First-principles data

MACE-MPA-0 (machine-learned potential) gives the (100) surface of MnRuP2 (Pmn21) (4.4 Å film) a surface energy γ of 1.55 J/m².

r2SCAN predicts that the (100) orthorhombic TiSi surface (Cmmm) (7.2 Å thin film) has a surface energy γ of 1.62 J/m².

PBE gives the (100) surface of GaAl2As3 (I-4m2) (4.0 Å film) (remark: doubtful: it includes the strain energy of another functional's geometry) a surface energy γ of 0.53 J/m².

PET-OMat-S (machine-learned potential) gives the (112̄0) rhombohedral ordered NaCl₀.₈Br₀.₂ surface (R3̄m) (6.0 Å thin film) a surface energy γ of 0.31 J/m².

Measurements on Al (phase not stated) find a mean surface energy of 1.08 J/m² (at melting point). EAM (force field) predicts that the (0001) surface of dhcp Al (P63/mmc) (16.2 Å film) has a surface energy γ of 0.85 J/m².

LAK gives the (101) tetragonal TlGaTe₂ surface (I4/mcm) (7.9 Å thin film) (remark: doubtful: it includes the strain energy of another functional's geometry) a surface energy γ of 0.29 J/m².

MS2 gives the (110) orthorhombic ZrSnSe₄ surface (Imma) (8.2 Å thin film) (remark: doubtful: it includes the strain energy of another functional's geometry) a surface energy γ of 0.31 J/m².

PBE predicts that the (010) surface of TiVSi4 (Amm2) (3.5 Å film) (remark: doubtful: it includes the strain energy of another functional's geometry) has a surface energy γ of 2.05 J/m².

PBEsol predicts that the (112̄0) rhombohedral ordered GaP₀.₂₅As₀.₇₅ surface (R3m) (10.1 Å thin film) (remark: doubtful: it includes the strain energy of another functional's geometry) has a surface energy γ of 0.74 J/m².

PET-OMAD-S (machine-learned potential) predicts that the (11-20) surface of Li5In4 (P-3m1) (9.4 Å film) has a surface energy γ of 0.61 J/m².

RPBE gives the (110) Heusler Ni₂MnSn surface (Fm3̄m) (8.4 Å thin film) (remark: doubtful: it includes the strain energy of another functional's geometry) a surface energy γ of 1.19 J/m².

WC predicts that the (0001) surface of Rh3Si2 (P-3m1) (10.1 Å film) (remark: doubtful: it includes the strain energy of another functional's geometry) has a surface energy γ of 1.93 J/m².

PET-MAD-S 1.6 (machine-learned potential) predicts that the (112̄0) trigonal ordered In₀.₅Ga₀.₅N surface (P3m1) (5.0 Å thin film) has a surface energy γ of 1.52 J/m².

PET-OMat-S (machine-learned potential) gives the (101̄0) hexagonal TaNb₂N₃ surface (P6̄2m) (13.4 Å thin film) a surface energy γ of 2.28 J/m².

PBE+D4 gives the (100) tetragonal ordered Cd₀.₆Hg₀.₄Te surface (I4̄m2) (6.9 Å thin film) (remark: doubtful: it includes the strain energy of another functional's geometry) a surface energy γ of 0.34 J/m².

r2SCAN+rVV10 gives the (010) orthorhombic Zr₂NbCN₂ surface (Imm2) (9.0 Å thin film) (remark: doubtful: it includes the strain energy of another functional's geometry) a surface energy γ of 1.82 J/m².

PBEsol gives the (110) CsCl-type CsI surface (Pm3̄m) (15.9 Å thin film) a surface energy γ of 0.13 J/m².

PBEsol gives the (11-20) surface of CGeSi6 (P3m1) (5.5 Å film) (remark: doubtful: it includes the strain energy of another functional's geometry) a surface energy γ of 0.95 J/m².

EAM (force field) gives the (110) B2 NiAl surface (Pm3̄m) (8.1 Å thin film) a surface energy γ of 1.10 J/m².

PBEsol gives the (010) orthorhombic TiTaAl₄ surface (Amm2) (3.9 Å thin film) a surface energy γ of 2.01 J/m².

SevenNet-0 (machine-learned potential) gives the (100) surface of TaV (P21/m) (11.0 Å film) a surface energy γ of 2.94 J/m².

PBE predicts that the (100) surface of BaHCl (P4/nmm) (8.8 Å film) has a surface energy γ of 0.39 J/m².

r2SCAN predicts that the (101) tetragonal CaFe₂P₂ surface (I4/mmm) (3.6 Å thin film) (remark: doubtful: it includes the strain energy of another functional's geometry) has a surface energy γ of 1.79 J/m².

MACE-MPA-0 (machine-learned potential) predicts that the (110) tetragonal Fe₂CoNi surface (P4/mmm) (3.4 Å thin film) has a surface energy γ of 2.13 J/m².

PET-OMat-S (machine-learned potential) predicts that the (100) surface of LiFeP (P4/nmm) (5.5 Å film) has a surface energy γ of 1.50 J/m².

r2SCAN+rVV10 predicts that the (100) surface of MgHg4Te5 (I-4m2) (9.2 Å film) (remark: doubtful: it includes the strain energy of another functional's geometry) has a surface energy γ of 0.29 J/m².

PBEsol gives the (0001) A-La₂O₃ surface (6.2 Å thin film) (remark: doubtful: it includes the strain energy of another functional's geometry) a surface energy γ of 0.79 J/m².

WC gives the (112̄0) rhombohedral In₂CO surface (R3m) (7.4 Å thin film) (remark: doubtful: it includes the strain energy of another functional's geometry) a surface energy γ of 1.04 J/m².

Measurements on ZrO2 (tetragonal, P42/nmc) find a mean surface energy of 0.9 J/m² (nanostructure, surface enthalpy, nanocrystalline samples, area from XRD crystallite size, oxide melt solution calorimetry). SevenNet-0 (machine-learned potential) gives the (100) t-ZrO₂ surface (9.1 Å thin film) a surface energy γ of 1.24 J/m².

PBE predicts that the (100) monoclinic AlPb surface (C2/m) (15.8 Å thin film) (remark: doubtful: it includes the strain energy of another functional's geometry) has a surface energy γ of 0.38 J/m².

rigid-ion Morse (force field) gives the (100) orthorhombic ordered Mg₀.₅Zn₀.₅O surface (Cmmm) (7.8 Å thin film) a surface energy γ of 2.89 J/m².

In the lab, NbC (Fm-3m) shows a mean surface energy of 2.35 J/m². MEAM (force field) predicts that the (001) surface of rock-salt NbC (Fm-3m) (13.3 Å film) has a surface energy γ of 2.46 J/m².